First-principles data

Task: estimate the DFT (LDA) result for NiAgCu2Al6(010) [Cm] (4.1 Å film) (remark: doubtful: it includes the strain energy of another functional's geometry).
Answer: surface energy 1.50 J/m2

Task: estimate the DFT-PBEsol result for Sr4SnP(101) [P4/mmm] (4.4 Å film).
Answer: surface energy 0.44 J/m2

Task: estimate the PET-OMat-S (machine-learned potential) result for Au3Ag3In2(11-20) [P3m1] (4.4 Å film).
Answer: surface energy 0.61 J/m2

Q: What does EAM (force field) give for the (101) surface of WFe5Al4 [P4/mmm] (11.3 Å film)?
A: The surface energy is 1.75 J/m2.

Q: What does DFT-PBEsol give for the (0001) surface of Mn3Ni [P63/mmc] (3.9 Å film)?
A: The surface energy is 3.12 J/m2.

Task: estimate the DFT-r2SCAN result for the (110) facet of copper(II) molybdate (CuMoO4) [Cmcm] (4.8 Å film).
Answer: surface energy 0.36 J/m2

Q: What does DFT-PBEsol give for the (010) surface of HgZn4S3Se2 [Imm2] (7.9 Å film)?
A: The surface energy is 0.40 J/m2.

Q: What does DFT-r2SCAN give for the (010) surface of Sc2InAl2N5 [Imm2] (8.8 Å film)?
A: The surface energy is 1.07 J/m2.

Task: estimate the DFT-r2SCAN result for CdZn4SSe4(100) [I-4m2] (6.0 Å film).
Answer: surface energy 0.45 J/m2

Task: estimate the DFT-r2SCAN result for CuGePS(11-20) [R3m] (9.3 Å film).
Answer: surface energy 0.70 J/m2

Q: What does DFT-HSE06 give for the (100) surface of InGaAl2P4 [I-42m] (8.4 Å film)?
A: The surface energy is 1.18 J/m2.

Task: estimate the r²SCAN+SOC result for TiWB2(010) [Pmc21] (9.0 Å film).
Answer: surface energy 4.13 J/m2

Task: estimate the DFT (LDA) result for TiAuAl(110) [F-43m] (6.4 Å film) (remark: doubtful: it includes the strain energy of another functional's geometry).
Answer: surface energy 2.19 J/m2

Task: estimate the WC result for PdNi(001) [C2/m] (13.0 Å film) (remark: doubtful: it includes the strain energy of another functional's geometry).
Answer: surface energy 2.19 J/m2

Q: What does DFT-HSE06 give for YScO4(010) [Cm] (5.3 Å film)?
A: The surface energy is 1.36 J/m2.

Q: What does MS1 give for Ni6In2SnSb(11-20) [P-6m2] (8.3 Å film) (remark: doubtful: it includes the strain energy of another functional's geometry)?
A: The surface energy is 1.25 J/m2.

Task: estimate the DFT-r2SCAN result for the (001) facet of barium molybdate(VI) (BaMoO4) [P21/m] (14.9 Å film).
Answer: surface energy 0.32 J/m2

Q: What does DFT-PBEsol give for KGeF3(010) [P21/m] (11.2 Å film)?
A: The surface energy is 0.18 J/m2.

Q: What does r²SCAN+SOC give for Ta5Cu(110) [C2/m] (12.8 Å film) (remark: doubtful: it includes the strain energy of another functional's geometry)?
A: The surface energy is 2.86 J/m2.

Task: estimate the DFT-PBEsol result for Cu3Al5(100) [C2/m] (13.9 Å film).
Answer: surface energy 1.24 J/m2

Q: What does DFT-PBEsol give for the (100) surface of InAl2P2Sb [I-4m2] (4.1 Å film)?
A: The surface energy is 0.60 J/m2.

Q: What does DFT-r2SCAN give for SrRuZnP(101) [P4/nmm] (11.1 Å film)?
A: The surface energy is 0.77 J/m2.

Q: What does MACE-MPA-0 (machine-learned potential) give for La3Ir(100) [Pnma] (7.3 Å film)?
A: The surface energy is 0.76 J/m2.

Q: What does DFT-HSE06 give for the (100) surface of FrK2CrO4 [I-42m] (6.4 Å film) (remark: doubtful: it includes the strain energy of another functional's geometry)?
A: The surface energy is 0.26 J/m2.